Computed values

With PET-OMat-S (machine-learned potential), we obtain for hexagonal BGaMo2 in P6_3/mmc an elastic modulus C44 of 138.8 GPa, a Poisson's ratio (Voigt–Reuss–Hill average) of 0.268, an isotropic aggregate V_P of 6.097 km/s, a v_t (polycrystal) of 3.433 km/s and a Debye characteristic temperature from elastic data of 474.2 K.
Calculations on orthorhombic AuBiOTe in Cmme (at 3 GPa) with vdW-DF3-opt1 yield a V/N of 20.8 A^3/atom.
Calculations on RuAl in P4/mmm with PBEsol+DMFT yield a largest screened d-shell local moment in the paramagnetic phase of 0.135 μ_B, a max. d-shell μ_inst of 1.411 μ_B and a mass enhancement m*/m of 1.208.
With r2SCAN+rVV10, we obtain for tetragonal Ag5Co in P4/mmm a ΔH_f of 0.17 eV per atom.
Calculations on hexagonal Ba2CuSn2Zn in P-6m2 with r2SCAN meta-GGA yield a density of states within about 0.2 eV of the Fermi energy of 0.481 states/eV per atom, a direction-averaged Drude plasma frequency of 3.032 eV, a basal-plane Drude plasma energy ħω_p of 3.707 eV, a direction-averaged resistivity scaling figure of merit (ρ_0λ) of 36.11 10⁻¹⁶ Ω m² and an in-plane ρλ product of 24.20 10⁻¹⁶ Ω m².
With DFT (PBEsol), we obtain for NaTlSSe in I212121 a V/N of 29.5 A^3/atom.
Calculations on tetragonal SiV2 in I4/mcm with SevenNet-l3i5 (machine-learned potential) yield a bulk elastic modulus of 198 GPa.
With DFT-LDA, we obtain for trigonal C3SiTaW in P3m1 a density of states within about 0.2 eV of the Fermi energy of 0.408 states/eV per atom.
With optB88-vdW, we obtain for tetragonal Mg2PbSb4Si in I-4 (+1.6% biaxial strain in the (001) plane) (remark: doubtful: the gap is so narrow that the bands may be crossed or inverted) a calculated E_g^dir of 0.094 eV.
With r2SCAN meta-GGA, we obtain for trigonal Nb2Ta4W3 in P-3m1 (on the lattice of Nb2W3Mo4) a lowest zone-centre optic mode frequency (negative when imaginary) of 98.99 cm⁻¹.
Calculations on tetragonal AsNbSi in P4/nmm with HSE03 yield a density of states within about 0.2 eV of the Fermi energy of 0.206 states/eV per atom.
With r2SCAN+D3(BJ), we obtain for triclinic GeSe8SiSn2 in P-1 a Si–neighbour distance averaged over the 6 closest atoms of 2.508 angstrom.